Simulation summary

Bi3SbSe2Te4 (Pm), -2% biaxial strain in the (010) plane / HSE06+D3 / volume 31.1 Å³ per atom
hexagonal TiIrGe (P6̄2m, no. 189) / r2SCAN / bulk modulus 213 GPa
monoclinic Ir₃Co (C2/m, no. 12), ↑↑ spin arrangement / LDA (remark: doubtful) / net magnetic moment 0.21 μB per atom
hexagonal WSe₂ (P6̄m2, no. 187), (0001) plane strained biaxially by -3% / GFN1-xTB (tight binding) (remark: doubtful: it relaxed to a cell whose proportions differ from the given one's by over 8%) / mean electron effective mass 0.47 electron masses